compound; system; method; remark; result
amorphous indium gallium zinc oxide with an atomic ratio of In:Ga:Zn = 2:1:3; O atom (bonded to 3 In at 2.08 to 2.22 Å), quenched, defect-free, sample ID 5; r2SCAN with semicore states; "such values missed their lab check; a learned potential made the glass"; quadrupole coupling C_Q of ¹⁷O 3.50 MHz
amorphous indium gallium zinc oxide with an atomic ratio of In:Ga:Zn = 1:4:1; O atom (bonded to 1 In, 2 Ga and 1 Zn at 1.89 to 2.26 Å), quenched, defect-free, sample ID 4; r2SCAN with semicore states; "such values missed their lab check; a learned potential made the glass"; quadrupole coupling C_Q of ¹⁷O 2.70 MHz
amorphous Ga2O3; "O atom (bonded to 4 Ga; 2.64 Å from the defect) at interstitial H (charge -1; as H on metal; nearest metals Ga at 1.6 Å, Ga at 1.9 Å, Ga at 2.9 Å, Ga at 3.0 Å and Ga at 3.4 Å)"; LAK on r2SCAN geometries; "such values missed their lab check; a learned potential made the glass; usually not the lowest form at this charge; includes a lasting rearrangement of the glass; the sign means little, as η is near 1"; quadrupole coupling C_Q of ¹⁷O 1.79 MHz
amorphous In-Ga oxide (In:Ga = 1:5); O atom (bonded to 2 In and 2 Ga at 1.83 to 2.36 Å), defect-free, quenched sample 3; LAK on r2SCAN geometries; "such values missed their lab check; a learned potential made the glass"; quadrupole coupling C_Q of ¹⁷O -3.55 MHz
amorphous indium gallium zinc oxide with an atomic ratio of In:Ga:Zn = 3:2:1; "O atom (bonded to 1 In and 2 Ga; 2.81 Å from the defect) at an O vacancy holding one H (charge +1; as H on metal; the missing O was bonded to 2 In and 1 Ga; nearest metals In at 1.9 Å, In at 2.1 Å, Ga at 2.7 Å, Ga at 3.1 Å and Ga at 3.4 Å)"; LAK on r2SCAN geometries; "such values missed their lab check; a learned potential made the glass"; quadrupole coupling C_Q of ¹⁷O 5.50 MHz
amorphous indium gallium zinc oxide with an atomic ratio of In:Ga:Zn = 1:2:1; "O atom (bonded to 2 In, 1 Ga and 1 Zn; 3.41 Å from the defect) at interstitial H (charge -1; as a hydroxyl; nearest metals Zn at 2.2 Å, Ga at 2.2 Å, In at 2.7 Å, Zn at 2.8 Å and Ga at 3.1 Å)"; LAK on r2SCAN geometries; "such values missed their lab check; a learned potential made the glass; metals trap two of the electrons, and in HSE06 such forms are almost never as stable as charge +1"; quadrupole coupling C_Q of ¹⁷O -0.68 MHz
In-Zn-O in the amorphous phase (In:Zn at. ratio 1:2); O atom (bonded to 2 In and 2 Zn at 1.90 to 2.17 Å), quenched, defect-free, sample ID 4; LAK on r2SCAN geometries; "such values missed their lab check; a learned potential made the glass"; quadrupole coupling C_Q of ¹⁷O -1.96 MHz
amorphous In-Ga oxide (In:Ga = 1:1); "O atom (bonded to 1 In and 2 Ga; 3.56 Å from the defect) at interstitial H (charge +1; as a hydroxyl; nearest metals Ga at 2.4 Å, Ga at 2.4 Å, In at 2.8 Å, In at 2.9 Å and Ga at 3.0 Å)"; r2SCAN meta-GGA; "such values missed their lab check; a learned potential made the glass; includes a lasting rearrangement of the glass"; "quadrupole coupling C_Q of ¹⁷O 5.65 MHz; field-gradient asymmetry η 0.28"
amorphous indium gallium zinc oxide with an atomic ratio of In:Ga:Zn = 1:1:4; "O atom (bonded to 1 Ga and 3 Zn; 2.41 Å from the defect) at an O vacancy (charge 0; the missing O was bonded to 2 In and 2 Zn; nearest metals In at 1.5 Å, Zn at 1.8 Å, Zn at 2.2 Å, Ga at 3.0 Å and In at 3.1 Å)"; LAK on r2SCAN geometries; "such values missed their lab check; a learned potential made the glass"; quadrupole coupling C_Q of ¹⁷O 3.45 MHz
amorphous In-Zn oxide (In:Zn = 1:5); "O atom (bonded to 4 Zn; 3.87 Å from the defect) at interstitial H (charge -1; as a hydroxyl; nearest metals Zn at 2.2 Å, Zn at 2.3 Å, Zn at 2.4 Å, Zn at 2.4 Å and Zn at 2.5 Å)"; LAK on r2SCAN geometries; "such values missed their lab check; a learned potential made the glass; metals trap two of the electrons, and in HSE06 such forms are almost never as stable as charge +1; includes a lasting rearrangement of the glass"; quadrupole coupling C_Q of ¹⁷O 1.31 MHz
Ga-Zn-O in the amorphous phase (Ga:Zn at. ratio 5:1); "O atom (neighbours Ga at 1.93 Å (which has 5 O), Ga at 1.94 Å (4 O), Ga at 1.97 Å (3 O), Zn at 2.25 Å (6 O); 2.79 Å from the defect) at an O vacancy holding one H (charge -1; as H on metal; the missing O was bonded to 3 Ga; nearest metals Ga at 1.6 Å, Ga at 1.7 Å, Ga at 2.1 Å, Ga at 3.2 Å and Ga at 3.6 Å)"; r2SCAN meta-GGA; "such values missed their lab check; a learned potential made the glass; metals trap two of the electrons"; "quadrupole coupling C_Q of ¹⁷O 2.08 MHz; field-gradient asymmetry η 0.65"
amorphous In-Ga-Zn oxide (In:Ga:Zn = 10:1:1); "O atom (bonded to 4 In; 2.72 Å from the defect) at an O vacancy (charge +2; the missing O was bonded to 4 In; nearest metals In at 2.1 Å, In at 2.4 Å, In at 2.4 Å, In at 2.7 Å and In at 3.6 Å)"; LAK on r2SCAN geometries; "such values missed their lab check; a learned potential made the glass; the sign means little, as η is near 1"; quadrupole coupling C_Q of ¹⁷O 2.20 MHz
amorphous form of InGaZnO4; "O atom (bonded to 1 Ga and 3 Zn; 2.88 Å from the defect) at interstitial H (charge +1; as a hydroxyl; nearest metals Zn at 2.6 Å, In at 2.6 Å, Ga at 2.6 Å, In at 2.7 Å and Zn at 2.8 Å)"; LAK on r2SCAN geometries; "such values missed their lab check; a learned potential made the glass; includes a lasting rearrangement of the glass"; quadrupole coupling C_Q of ¹⁷O -2.45 MHz
Ga-Zn-O in the amorphous phase (Ga:Zn at. ratio 1:1); O atom (bonded to 2 Ga and 1 Zn at 1.80 to 1.95 Å), quenched, defect-free, sample ID 4; LAK on r2SCAN geometries; "such values missed their lab check; a learned potential made the glass; the sign means little, as η is near 1"; quadrupole coupling C_Q of ¹⁷O 4.41 MHz
amorphous indium gallium zinc oxide with an atomic ratio of In:Ga:Zn = 2:3:1; O atom (bonded to 1 In and 2 Ga at 1.82 to 2.10 Å), quenched, defect-free, sample ID 7; r2SCAN with semicore states; "such values missed their lab check; a learned potential made the glass"; quadrupole coupling C_Q of ¹⁷O 5.17 MHz
In-Ga-O in the amorphous phase (In:Ga at. ratio 2:1); O atom (bonded to 2 In and 1 Ga at 1.82 to 2.19 Å), quenched, defect-free, sample ID 4; r2SCAN with semicore states; "such values missed their lab check; a learned potential made the glass"; quadrupole coupling C_Q of ¹⁷O 5.27 MHz
In-Zn-O in the amorphous phase (In:Zn at. ratio 2:1); "O atom (bonded to 3 In and 1 Zn; 2.90 Å from the defect) at an O vacancy (charge 0; the missing O was bonded to 3 In; nearest metals In at 1.7 Å, In at 2.3 Å, In at 2.5 Å, In at 3.0 Å and In at 3.2 Å)"; HSE06 on r2SCAN geometries; "such values missed their lab check; a learned potential made the glass; the structure isn't a minimum in HSE06"; quadrupole coupling C_Q of ¹⁷O 3.33 MHz
Ga-Zn-O in the amorphous phase (Ga:Zn at. ratio 2:1); "O atom (bonded to 2 Ga and 1 Zn; 3.40 Å from the defect) at interstitial H (charge -1; as a hydroxyl; nearest metals Ga at 2.5 Å, Zn at 2.5 Å, Zn at 2.5 Å, Zn at 2.6 Å and Ga at 2.7 Å)"; LAK on r2SCAN geometries; "such values missed their lab check; a learned potential made the glass; metals trap two of the electrons; includes a lasting rearrangement of the glass"; quadrupole coupling C_Q of ¹⁷O 4.97 MHz
Ga-Zn-O in the amorphous phase (Ga:Zn at. ratio 1:2); "O atom (bonded to 1 Ga and 3 Zn; 2.88 Å from the defect) at interstitial H (charge -1; as a hydroxyl; nearest metals Ga at 2.3 Å, Zn at 2.4 Å, Zn at 2.6 Å, Zn at 2.7 Å and Zn at 3.0 Å)"; r2SCAN meta-GGA; "such values missed their lab check; a learned potential made the glass; metals trap two of the electrons, and in HSE06 such forms are almost never as stable as charge +1; includes a lasting rearrangement of the glass"; "quadrupole coupling C_Q of ¹⁷O -2.95 MHz; field-gradient asymmetry η 0.04"
In-Zn-O in the amorphous phase (In:Zn at. ratio 1:3); "O atom (bonded to 2 In and 3 Zn; to 2 In and 2 Zn without the defect; 3.81 Å from the defect) at an O vacancy with one H 2.1 Å away (charge -1; as H on metal; the missing O was bonded to 2 In and 2 Zn; the metals nearest to the vacant site are Zn at 1.7 Å, In at 2.0 Å, Zn at 2.3 Å, In at 2.6 Å and Zn at 2.6 Å)"; HSE06 on r2SCAN geometries; "such values missed their lab check; a learned potential made the glass; it may ionize in a larger cell; metals trap two of the electrons, and in HSE06 such forms are almost never as stable as charge +1"; quadrupole coupling C_Q of ¹⁷O -1.98 MHz
In-Ga-O in the amorphous phase (In:Ga at. ratio 3:1); "O atom (bonded to 3 In; 3.63 Å from the defect) at interstitial H (charge +1; as a hydroxyl; nearest metals In at 2.7 Å, In at 2.7 Å, In at 2.8 Å, In at 2.9 Å and In at 3.0 Å)"; r2SCAN meta-GGA; "such values missed their lab check; a learned potential made the glass; includes a lasting rearrangement of the glass"; "quadrupole coupling C_Q of ¹⁷O 3.85 MHz; field-gradient asymmetry η 0.25"
In-Ga-O in the amorphous phase (In:Ga at. ratio 1:2); O atom (bonded to 2 In and 1 Ga at 1.85 to 2.09 Å), quenched, defect-free, sample ID 8; LAK on r2SCAN geometries; "such values missed their lab check; a learned potential made the glass"; quadrupole coupling C_Q of ¹⁷O 5.39 MHz
amorphous In-Ga-Zn oxide (In:Ga:Zn = 3:1:1); "O atom (bonded to 3 In; 3.21 Å from the defect) at interstitial H (charge -1; as H on metal; nearest metals Zn at 1.7 Å, In at 1.8 Å, Zn at 2.8 Å, Ga at 3.1 Å and In at 3.2 Å)"; HSE06 on r2SCAN geometries; "such values missed their lab check; a learned potential made the glass; usually not the lowest form at this charge"; quadrupole coupling C_Q of ¹⁷O 5.64 MHz
amorphous In-Ga-Zn oxide (In:Ga:Zn = 5:1:6); "O atom (bonded to 4 Zn; 2.86 Å from the defect) at interstitial H (charge -1; as H on metal; nearest metals Zn at 1.6 Å, In at 2.6 Å, Zn at 2.7 Å, Ga at 3.1 Å and Zn at 3.1 Å)"; HSE06 on r2SCAN geometries; "such values missed their lab check; a learned potential made the glass; usually not the lowest form at this charge; includes a lasting rearrangement of the glass"; quadrupole coupling C_Q of ¹⁷O 3.15 MHz
amorphous indium gallium zinc oxide with an atomic ratio of In:Ga:Zn = 5:1:3; "O atom (bonded to 3 In and 1 Zn; to 4 In without the defect; 1.46 Å from the defect) at an O vacancy with one H 3.7 Å away (charge +1; as H on metal; the missing O was bonded to 3 In and 1 Zn; the metals nearest to the vacant site are Zn at 1.6 Å, In at 2.1 Å, In at 2.6 Å, Zn at 3.0 Å and In at 3.0 Å)"; LAK on r2SCAN geometries; "such values missed their lab check; a learned potential made the glass; the sign means little, as η is near 1"; quadrupole coupling C_Q of ¹⁷O 2.83 MHz